Computed values

compound; space group; case; theory; result
Y2O3; R-3c; (0001) surface, 12.7 Å film; DFT-PBE; E_vac − E_VBM 3.43 eV
As2GaIn3P2(010) surface; #8; 4.2-Å-thick slab; MS2; calculated direct gap E_g,dir 2.086 eV
Al5Co4Ti3; #6; neutral Va_Al center (site 2 of 5), 24-atom supercell, elemental reference states; MACE-MPA-0 (machine-learned potential); formation enthalpy 1.81 eV
SnSi3; C2/m; (110) surface, 3.9 Å film, hydrogen-capped; DFT-PBE; calculated energy band gap 3.09 eV